[PBEsol] TiSi₂ (space group Fddd, No. 70), point defect Cl_Si, with a the shortest axis and c the longest (remark: not checked against measurements): defect formation energy relative to the lowest-energy Cl site at the Ti-rich limit where a native defect becomes spontaneous = 0.00 eV, defect formation energy relative to the lowest-energy Cl site at the Si-rich limit where a native defect becomes spontaneous = 0.11 eV, relative formation energy of Cl (most stable site = 0) at chemical potentials midway between the two limits = 0.00 eV
[r2SCAN+rVV10] In-doped rocksalt Ga₀.₇₅Sc₀.₂₅N with 16.7% of the cation sites substituted, stress-free, one quasi-random Ga28Sc12In8N48 cell (remark: this method missed its lab check): ΔE relative to wurtzite = 416.4 meV per formula unit
[transition-state theory on r2SCAN+rVV10] clean Ru(0001), isopropoxodimethylaluminium adsorbed on a full inhibitor layer of acetic acid (bound by AcOH → C2H3O2* + ½ H2; 7.6 per nm²), 1.57 nm² cell (remark: not checked against measurements; the inhibitors move aside, over an unknown barrier; with estimated vibrations): Arrhenius desorption activation energy of the intact molecule at 250 °C = 1.09 eV, lg(A/s⁻¹) for desorption of the undissociated molecule, T = 250 °C = 19.6, log10 of the first-order rate constant for molecular desorption in s⁻¹ at 150 °C = 6.6, log10 of the first-order rate constant for molecular desorption in s⁻¹ at 250 °C = 9.2, log10 of the first-order rate constant for molecular desorption in s⁻¹ at 350 °C = 10.8
[LAK on r2SCAN geometries] a-In–Ga–Zn–O with cation ratio In:Ga:Zn = 4:1:1, O atom (bonded to 3 In and 1 Zn; 2.68 Å from the defect) at an O vacancy holding one H (charge +1; as H on metal; the missing O was bonded to 3 In and 1 Ga; nearest metals In at 2.1 Å, Ga at 2.2 Å, In at 2.3 Å, In at 2.7 Å and Zn at 3.0 Å) (remark: such values missed their lab check; a learned potential made the glass): ¹⁷O NMR quadrupolar coupling parameter C_Q = 2.22 MHz
[PBEsol ΔSCF on r2SCAN+rVV10 geometries] clean Mo(110), C atom (in C4H12NSi; bonded to 3 H and N; one of 2 alike) of reacted SiMe3(NMe2) (split into C4H12NSi (on Mo) and CH3 (on Mo)), coverage 0.89 per nm² (remark: not checked against measurements; other products may be lower): C 1s binding energy plus the adsorbate-free surface's work function, minus the 1s binding energy of C bonded to 3 H and one N in gas-phase Me3SiNMe2 = -0.85 eV
[PBE0-D3(BJ)] gaseous [Sr(OiPr)2]2: smallest Sr-O interatomic distance, central atom to ligand = 2.187 Å, upper end of the range of central Sr to ligand O distances = 2.517 Å, partial charge on the central Sr from IAO population analysis = 1.83 e, Bader partial charge on the Sr centre = 1.64 e, d(M···M), M = central atom = 3.257 Å
[r2SCAN+rVV10] freestanding (100)-oriented monoclinic ZrO₂ (P21/c) thin film with a thickness of 6 cation layers, at +1.5% biaxial strain, bare (remark: not checked against measurements): mean Bader charge of the cations in cation layer 1, counted inward from the surface and averaged over the two faces = 2.58 e, mean Bader charge of the cations in cation layer 2, counted inward from the surface and averaged over the two faces = 2.66 e, mean Bader charge of the cations in cation layer 3, counted inward from the surface and averaged over the two faces = 2.67 e
[HSE06] CuAu-ordered Ga₀.₅Al₀.₅As, point defect Pᵢ, an ordered alloy: nearest-neighbour P–Ga distance, charge state +1 = 2.24 Å, nearest-neighbour P–Ga distance, charge state -1 = 2.26 Å
[HSE06 on r2SCAN geometries] amorphous InGaZnO4 of low density (5.24 g/cm³), O atom (neighbours Ga at 1.81 Å (which has 3 O), In at 2.15 Å (5 O), In at 2.18 Å (5 O); 2.79 Å from the defect) at an O vacancy (charge +1; the missing O was bonded to 2 Ga and 2 Zn; nearest metals Ga at 1.7 Å, Ga at 1.9 Å, Zn at 2.5 Å, Zn at 3.3 Å and Zn at 3.7 Å) (remark: a learned potential made the glass; this form is never the stable one in HSE06): local s spin magnetization inside the PAW sphere = 0.006 electrons, on-site p spin magnetisation within the PAW radius = 0.053 electrons
[PBE0-D3(BJ)//ωB97X-D3(BJ)] gas-phase IrOF₂ fragmenting into IrOF and atomic fluorine (remark: not checked against measurements): bond dissociation energy D_0 = 3.35 eV
[r2SCAN] C_3≡Si• defect near the interface of SiO₂ on the polar faces of 4H-SiC, 0.8 Å into the 4H-SiC from interface 1, the Si face, (0001), of 4H-SiC against SiO2, total charge 0, reaction: Si-H + NH3 → Si-NH2 + H2 (remark: one path at one site in one model; the bonds that change differ from those named; a higher saddle may be missing; only H's modes are counted, with one too many at the saddle; not checked against measurements): zero-point energy contribution to the forward reaction barrier for hydrogen (¹H) = 0.021 eV, ΔZPE of the forward barrier for D = 0.015 eV, zero-point vibrational energy correction to the reverse activation barrier, ordinary hydrogen (¹H) = 0.226 eV, zero-point correction to the reverse barrier with deuterium = 0.160 eV, ZPE correction to ΔE_rxn with ordinary hydrogen (protium) = -0.206 eV, ZPE correction to ΔE_rxn with D in place of H = -0.146 eV
[PBEsol] TiO₂ (anatase, 8 f.u.) with Al on 1 of the Ti sites and 1 Li in interstitial positions, lowest arrangement found, stress-free, space group P222, the ideal anatase cell's axes a ≤ b (remark: the same calculation in PBEsol on the r2SCAN+rVV10 structure missed its lab check): aa component of the electronic dielectric tensor = 6.32, clamped-ion permittivity along the b axis = 6.32, ε_∞ along c = 5.80